Simulation summary

formula & symmetry & system & theory & remark & net spin on the atom (in its Voronoi cell) [electrons] \\
\hline
monoclinic HfO2 & P21/c & Mg on Hf's site next to Ta on Hf's site, charge 0, spin 1/2, about C1 symmetry, nucleus: Hf with 7 O at 2.04 to 2.23 Å, 2.23 Å from the atom with the most spin & PBEsol on HSE06 geometries & this charge is never the stable one & -0.010 \\
Si & - & chlorine at a substitutional site, charge 0, spin 1/2, about C1 symmetry, nucleus: Si with 3 Si at 2.31 to 2.32 Å, with the most spin & PBEsol on HSE06 geometries & may be spin-contaminated & 0.274 \\